{"compound": "(101) face of alpha-cristobalite SiO2 carrying 4.9 hydroxyls per square nanometre as single silanols", "system": "surface O atom (bonded to H and Si, and to Hf of the adsorbate; 0.2 Å below the adsorbate-free surface's top heavy atom) beside the adsorbed product of the step In-O-H* + HfCl4 → In-O-HfCl3* + HCl (earlier: InMe3 binds at O-H and loses Me as CH4, then H2O replaces the grafted group's Me with OH, releasing CH4 (twice)), coverage 0.61 × 10¹⁴ cm⁻²", "method": "r2SCAN on r2SCAN+rVV10 geometries", "remark": "the product may have lower forms", "net Bader charge of the oxygen atom in the ground state [e]": -1.52, "Bader charge on core-ionised O, counting the hole's positive charge [e]": -0.96}